First-principles data

When an ordered monolayer of the amine C12H27N (R-NH2 → RNH2*, R = dodecyl) on unpassivated (10-10) face of wurtzite ZnO is calculated with optB88-vdW on rev-vdW-DF2 geometries (remark: not checked against measurements; a small difference, which magnifies errors), the ΔE<sub>rxn</sub> per additional molecule for a coverage change from 2.98 to 3.98 nm⁻² (exothermic if negative) is -2.3 eV and the ΔE<sub>rxn</sub> per additional molecule for a coverage change from 3.98 to 4.47 nm⁻² (exothermic if negative) is -2.1 eV.
We ran RPBE on Mg substituting for Sc at the Σ5 (310)[001] symmetric tilt grain boundary in L12 Al3Sc (one solute atom per 1.06 nm²) (remark: not checked against measurements) and found that its Δ(2γ_int) per solute atom in the Rice-Wang model, solute at its most stable site on either fracture surface (negative = embrittling) is -0.40 eV.
When the band of the rock of CH3 bonded to C (mixed with the C-C stretch of CH3 bonded to C; the lower in wavenumber of 2 such; one mode per cell) at the reacting site after the step EtSH → SEt* + H* (EtSH dissociates at a bond to H) on W(110) (clean) (in-plane cell area of 1.1 nm²) is calculated with rev-vdW-DF2 (remark: not checked against measurements; the product may have lower forms), the integrated IR absorption intensity per cell, polarised along the surface normal is 6.4 km/mol.
We ran ωB97M-V/SMD//B3LYP-D4 with 12 explicit outer waters on the aqueous complexation of [TiO(H<sub>2</sub>O)<sub>5</sub>]²⁺ by C<sub>2</sub>H<sub>6</sub>O<sub>2</sub> yielding [TiO(C<sub>2</sub>H<sub>6</sub>O<sub>2</sub>)(H<sub>2</sub>O)<sub>3</sub>]²⁺ + 2 H<sub>2</sub>O (ligand, in any protonation state: ethylene glycol) (remark: not checked against measurements, and ωB97M-V/SMD's mean absolute error on binding constants is 2.5 log units) and found that its decadic logarithm of K<sub>eq</sub> at 25 °C is 1.9 and its standard Gibbs free energy change for the reaction at 25 °C is -10.9 kJ/mol.
We ran PBEsol + non-self-consistent spin-orbit coupling on rescaled r²SCAN geometries on a suspended (110)-oriented film, 1.18 nm in thickness, of HfSi<sub>2</sub> [#63] (20-layer slab, Si-terminated on both sides, outermost Si–Si interlayer spacing 0.38 Å before relaxation, transport along [001] at 300 K) (remark: not checked against measurements) and found that its Sharvin conductance per unit width is 4.40 G₀/nm, its ballistic Landauer conductance per cross-sectional area G/A is 0.290 ×10¹⁵ S/m², its (G<sub>bal</sub>/A)/(G<sub>bal</sub>/A)_bulk is 0.696 and its relative conductivity σ/σ<sub>bulk</sub> (constant-τ approximation, same τ for both) is 0.374.
When Ta on Hf's site next to interstitial H in HfO2 [Pca21] (charge -1, C1 symmetry, local vibrational mode: the 3rd highest of 3) is calculated with r²SCAN, the fraction of the mode's kinetic energy localized on the defect's H atom is 0.90 and the fractional contribution to the kinetic energy of the mode from one oxygen atom located 2.17 Å from the defect hydrogen is 0.04.
When Ag on a lattice site in Hf [#194] is calculated with PBEsol on r²SCAN geometries (remark: not checked against measurements), the Ag defect formation energy (reference: elemental bulk Ag) is 0.24 eV.
We ran rev-vdW-DF2//r²SCAN+rVV10 on initially bare 4H-SiC(11-20), after adsorbing 1.9 F per nm² (1.07 nm² cell) (remark: r2SCAN+rVV10 missed its lab check on level shifts) and found that its modification-induced vacuum level shift, measured against the potential deep inside the slab is 0.35 eV.
When the reaction SiH3Cl* → SiH3* + Cl* on Si-terminated Mo3Si(110) precovered with 8.9 Cl per nm² (1.35 nm² cell) is calculated with r²SCAN+rVV10//rev-vdW-DF2 (remark: not checked against measurements; the layer rearranges into a higher form than its reference, and a lower one may exist), the surface reaction energy ΔE, each adsorbate in its own cell is 1.81 eV.
We ran LAK on r²SCAN geometries on an O atom (bonded to 1 In, 1 Ga and 1 Zn; 1.76 Å from the defect) at interstitial H (charge +1; as a hydroxyl; nearest metals Ga at 2.3 Å, In at 2.5 Å, Zn at 2.5 Å, In at 2.8 Å and In at 3.4 Å) in amorphous InGaZnO4 (remark: such values missed their lab check; a learned potential made the glass; includes a lasting rearrangement of the glass) and found that its C_Q(¹⁷O) is 3.70 MHz.
We ran RPBE//r²SCAN+rVV10 on the reaction Hf* + pyridine(g) → Hf(py)* (py = pyridine) at a top Hf atom (originally bonded to 6 F; already out on the surface, 6.3 Å from its lattice site) on m-HfO<sub>2</sub>(-111) fluorinated to 18.3 F per nm² (reconstructed surface, 1.31 nm² cell) (remark: not checked against measurements; the surface has many rebuilt forms, and lower ones may exist; the surface is metastable, as it has a lower form) and found that its reaction energy of the ligand uptake step is 0.20 eV.
When the reaction O-H* + SiH3Me → O-SiH2Me* + H2 (first ligand exchange) on α-cristobalite SiO2(101) with 4.9 single silanols per nm² (1.63 nm² cell) is calculated with r²SCAN+rVV10 (remark: not checked against measurements), the E(pre-reaction complex) − E(surface) − E(gas-phase reactant) is -0.32 eV, the reaction energy from separated reactants to separated products is -0.95 eV, the final-state energy with the by-product desorbed, referenced to the isolated reactants (best site found) is -1.09 eV, the ΔE (separated reactants → adsorbed products, before desorption) is -1.00 eV and the energy cost of releasing the product molecule from the surface into the gas phase is 0.05 eV.
When a V monomer on Cu(100) is calculated with transition-state theory on PBEsol with r²SCAN+rVV10's prefactor (remark: the same calculation in r2SCAN+rVV10 missed its lab check on barriers), the site-to-site jump frequency per path along the easiest direction at 25 °C is 3600 s⁻¹, the site-to-site jump frequency per path along the easiest direction at 100 °C is 230000 s⁻¹, the site-to-site jump frequency per path along the easiest direction at 250 °C is 2.6e+07 s⁻¹ and the site-to-site jump frequency per path along the easiest direction at 400 °C is 3.5e+08 s⁻¹.
When a C atom (in a molecule with no bond to the surface; bonded to H, 2 C and Ru; one of 8 alike) of intact adsorbed Ru(EtCp)2 on hydroxylated α-Al2O3(0001), with 15.3 bridging OH per nm² (coverage 0.73 per nm²) is calculated with r²SCAN ΔSCF on r²SCAN+rVV10 geometries (remark: not checked against measurements), the core-level C 1s binding-energy shift (relative to C bonded to H, 2 C and Ru in gaseous Ru(EtCp)2, a mean over 8 such atoms) is -0.94 eV, the initial-state part of the C 1s shift (relative to C bonded to H, 2 C and Ru in gaseous Ru(EtCp)2, a mean over 8 such atoms) is -0.20 eV and the final-state (screening) part of the C 1s shift (relative to C bonded to H, 2 C and Ru in gaseous Ru(EtCp)2, a mean over 8 such atoms) is -0.74 eV.
We ran DD-PBE0 on amorphous gallium zinc oxide (Ga:Zn = 1:1 in atomic ratio) with interstitial fluorine (site where it relaxes to a fluoride ion in the -1 charge state, F coordinated to Ga (1.85 Å) and Zn (2.06 Å), Fermi level at the CBM, relative to ½F<sub>2</sub>) (remark: a learned potential made the glass; not checked against measurements; one site in one model) and found that its defect formation energy E^f[X^q] for q = -1 is -4.11 eV.
We ran LAK on r²SCAN geometries on an O atom (bonded to 2 In and 1 Zn; 1.73 Å from the defect) at interstitial H (charge +1; as a hydroxyl; nearest metals Zn at 2.2 Å, Zn at 2.6 Å, Ga at 2.7 Å, Ga at 2.8 Å and In at 2.9 Å) in a-In–Ga–Zn–O with cation ratio In:Ga:Zn = 1:2:1 (remark: such values missed their lab check; a learned potential made the glass) and found that its C_Q(¹⁷O) is 4.43 MHz.